Computed values

At the r2SCAN meta-GGA level, antiperovskite Mg3NP shows a mean atomic volume of 14 Å3/atom.
At the DFT (PBEsol) level, AgYSe2 (space group P2/m, No. 10) shows a mean atomic volume of 25 Å3/atom.